* a free-standing (110) film of 6 cation layers cut from rutile (P42/mnm) SnO2, 2×1 cell, bare, doped with 2 Al for Sn and 1 O vacancy per 43 Å² cell, dopants in the outermost cation layer: r2SCAN+rVV10 (remark: not checked against measurements) average bond-vector change from doping in cation layer 1, counting from the doped side 0.55 Å, average bond-vector change from doping in cation layer 2, counting from the doped side 0.03 Å, average bond-vector change from doping in cation layer 3, counting from the doped side 0.02 Å, average bond-vector change from doping in cation layer 4, counting from the doped side 0.01 Å, average bond-vector change from doping in cation layer 5, counting from the doped side 0.00 Å, average bond-vector change from doping in cation layer 6, counting from the doped side 0.00 Å
* freestanding (-111)-oriented monoclinic ZrO<sub>2</sub> (P21/c) thin film with a thickness of 6 cation layers, bare slab, 1 Be_Zr + 1 V_O per 44 Å² cell, Be in the middle layers: r2SCAN+rVV10 (remark: not checked against measurements) layer-resolved mean bond-vector change on doping, cation layer 1 from either surface, face-averaged 0.02 Å, layer-resolved mean bond-vector change on doping, cation layer 2 from either surface, face-averaged 0.06 Å, layer-resolved mean bond-vector change on doping, cation layer 3 from either surface, face-averaged 0.32 Å
* freestanding (0001)-oriented film of wurtzite AlN (P63mc, 7 cation layers thick), 2×2 cell, 3 pairs of OH⁻ (+ face) and H⁺ (− face), 1 Al → Ga per 33 Å² cell, dopants mid-film in the middle layers: r2SCAN+rVV10 (remark: not checked against measurements) average bond-vector change from doping in cation layer 1, counting from the positively polarized face 0.00 Å, average bond-vector change from doping in cation layer 2, counting from the positively polarized face 0.00 Å, average bond-vector change from doping in cation layer 3, counting from the positively polarized face 0.02 Å, average bond-vector change from doping in cation layer 4, counting from the positively polarized face 0.03 Å, average bond-vector change from doping in cation layer 5, counting from the positively polarized face 0.01 Å, average bond-vector change from doping in cation layer 6, counting from the positively polarized face 0.00 Å
* freestanding HfO<sub>2</sub> membrane with (100) faces and 6 cation layers, derived from the polar oIII polymorph (Pca2_1), c is the polar axis, 1×2 cell, bare, 1 La substituting Hf plus 1 interstitial H atom(s) per 51 Å² cell, in the outermost cation layer: r2SCAN+rVV10 (remark: not checked against measurements; the doped film is only metastable) average bond-vector change from doping in cation layer 1, counting from the doped side 0.35 Å, average bond-vector change from doping in cation layer 2, counting from the doped side 0.11 Å, average bond-vector change from doping in cation layer 3, counting from the doped side 0.03 Å, average bond-vector change from doping in cation layer 4, counting from the doped side 0.01 Å, average bond-vector change from doping in cation layer 5, counting from the doped side 0.01 Å, average bond-vector change from doping in cation layer 6, counting from the doped side 0.00 Å
* freestanding ZrO<sub>2</sub> membrane with (001) faces and 6 cation layers, derived from the polar oIII polymorph (Pca2_1), P along c, 1×2 supercell, 2 × (OH⁻ on the P+ face, H⁺ on the P− face), 1 Nb_Zr and 1 N_O per 53 Å² cell, dopants in the surface cation layer of the P+ face: r2SCAN+rVV10 (remark: not checked against measurements; includes a lasting rearrangement of the host) average bond-vector change from doping in cation layer 1, counting from the positively polarized face 0.35 Å, average bond-vector change from doping in cation layer 2, counting from the positively polarized face 0.18 Å, average bond-vector change from doping in cation layer 3, counting from the positively polarized face 0.09 Å, average bond-vector change from doping in cation layer 4, counting from the positively polarized face 0.03 Å, average bond-vector change from doping in cation layer 5, counting from the positively polarized face 0.01 Å, average bond-vector change from doping in cation layer 6, counting from the positively polarized face 0.01 Å